DFT results

DFT-r2SCAN run on tetragonal Bi2P3N7 (P-421m, no. 113), (001) slab finished: surface energy γ = 0.53 J/m2
DFT-r2SCAN run on LaO (P-3m1), (0001) surface finished: surface energy γ = 0.52 J/m2
DFT-r2SCAN run on orthorhombic PtMgSi (Pnma, no. 62), (112) slab finished: surface energy γ = 1.16 J/m2
r²SCAN+rVV10 run on cubic MgAg2Cl4 (Fd-3m, no. 227), (210) slab finished: surface energy γ = 0.35 J/m2
DFT-r2SCAN run on Na3CuTa3NbO12 (R3), (01-12) surface finished: surface energy γ = 1.14 J/m2
DFT-r2SCAN run on tetragonal HgMgAgTlS4 (I-4, no. 82), (110) slab finished: surface energy γ = 0.40 J/m2
r²SCAN+rVV10 run on tetragonal AlAuTe2 (I-42d, no. 122), (101) slab (remark: may be polar) finished: surface energy γ = 0.43 J/m2
r²SCAN+rVV10 run on hexagonal AgSr2Li2AsTe2 (P63/mmc, no. 194), (0001) slab finished: surface energy γ = 0.36 J/m2